Calculated properties

We ran DFT (LDA) on a (001) film of LuS (about 11 Å thick, with Zr for the outermost Lu) and found that its E_vac − EF is 3.50 eV. We ran DFT-PBE on the (001) face of Cu (14.5 Å film) and found that its E_vac − EF is 4.51 eV. In experiments on the (001) surface of Cu (Fm-3m), the work function is 4.59 eV (fcc, single crystal, (001) face). We ran DFT-PBEsol on a (001) slab of Cu6Ni (about 8 Å thick ({311} on the underlying cubic axes)) and found that its E_vac − EF is 4.65 eV. We ran DFT-PBE on the (10-10) face of NiAs-type TiS (5.6 Å film) and found that its E_vac − EF is 3.89 eV. When the (001) face of NbTa2C3 (I4/mmm, #139) (13.5 Å film) is calculated with DFT-PBE, the E_vac − EF is 3.70 eV. We ran DFT-r2SCAN on the (110) face of IrLaP (I41md, #109) (4.4 Å film) and found that its E_vac − EF is 2.82 eV. When a (001) slab of PtAs2 (about 11 Å thick, with P for the outermost As) is calculated with DFT-PBEsol, the E_vac − EF is 4.93 eV. When a Sn_Al center in a sheet of AlS (1 in 18) is calculated with DFT (LDA) (remark: doubtful), the E_vac − EF is 4.36 eV. We ran DFT-PBE on the (11-20) face of O3-CoNaO2 (7.3 Å film) and found that its E_vac − EF is 3.36 eV. When the (0001) face of rhombohedral Bi (15.3 Å film) is calculated with DFT-PBE, the E_vac − EF is 3.88 eV. Experimentally, Bi (rhombohedral, R-3m) has a work function of 4.2 eV. When the (10-10) face of InSc2 (P63/mmc, #194) (4.3 Å film) is calculated with DFT-PBEsol, the E_vac − EF is 3.58 eV. When an O_P center in a sheet of BP (1 in 16) is calculated with DFT (LDA), the E_vac − EF is 4.48 eV. When the (110) face of Ag2La (Imma, #74) (10.0 Å film) is calculated with r2SCAN+SOC, the E_vac − EF is 3.26 eV. We ran DFT-PBE on the (11-20) face of CuSi2P3 (P3m1, #156) (7.5 Å film) and found that its E_vac − EF is 4.86 eV. We ran DFT-PBEsol on the (010) face of orthorhombic NiTiSi (Pnma, #62) (3.6 Å film) and found that its E_vac − EF is 4.53 eV. When the (110) face of α-WB (5.5 Å film) is calculated with rev-vdW-DF2, the E_vac − EF is 5.08 eV. We ran DFT-PBEsol on a neutral N vacancy (next to 3 Hf and 1 Zr) in a sheet of HfZrN2Cl2 (24-atom cell) (remark: doubtful) and found that its E_vac − EF is 4.50 eV. We ran DFT-r2SCAN on the (010) face of Ti2CN (Cmmm, #65) (17.0 Å film) and found that its E_vac − EF is 3.45 eV. When the (001) face of white tin (Sn) (11.3 Å film) is calculated with DFT-PBE, the E_vac − EF is 4.06 eV. Experiment gives Sn (β (white tin), I41/amd) a work function of 4.3 eV (photoelectric). When the (10-10) face of hexagonal Laves phase Os2Zr (13.4 Å film) is calculated with DFT-r2SCAN, the E_vac − EF is 3.94 eV. When the (001) face of Sn2CuAu (Pnnm, #58) (6.5 Å film) is calculated with DFT-PBE, the E_vac − EF is 4.43 eV. When the (11-20) face of α-CTa2 (P-3m1, #164) (7.7 Å film) is calculated with DFT-PBE, the E_vac − EF is 3.60 eV. We ran DFT-PBE on the (100) face of Pb2Mn2Ca (I4/mmm, #139) (9.0 Å film) (remark: not the ground state) and found that its E_vac − EF is 3.81 eV. We ran DFT-PBE on the (001) face of orthorhombic NiGe (Pnma, #62) (11.5 Å film) and found that its E_vac − EF is 4.08 eV. When the (100) face of RhLaGe3 (I4mm, #107) (4.4 Å film) is calculated with DFT-r2SCAN, the E_vac − EF is 4.24 eV. We ran DFT-PBEsol on the (110) face of CsCl-type CoSi (Pm-3m, #221) (11.7 Å film) and found that its E_vac − EF is 4.92 eV. As measured, CoSi (P213) has a work function of 4.87 eV (polycrystal). When the (100) face of NiPtGeSi (Pmn21, #31) (7.1 Å film) is calculated with DFT-r2SCAN, the E_vac − EF is 4.83 eV. We ran DFT-r2SCAN on an In_Sn center in a sheet of SnSb2Te4 (1 in 4) and found that its E_vac − EF is 4.66 eV. We ran r2SCAN+rVV10 on the (001) face of AlPt2Mg (P21, #4) (14.9 Å film) and found that its E_vac − EF is 4.15 eV. We ran MS2 on the (11-20) face of TaZrCN (R3m, #160) (9.6 Å film) and found that its E_vac − EF is 3.29 eV. We ran DFT-r2SCAN on the (001) surface of B20 AlPt (P213) (4.9 Å film) and found that its E_vac − EF is 4.72 eV. When the (010) face of InCd3 (Immm, #71) (8.3 Å film) is calculated with DFT-PBEsol, the E_vac − EF is 3.98 eV.